First-principles data

W3MoSe8 (space group Pm) | vdW-DF-cx | average volume per atom: 20.9 Å³ per atom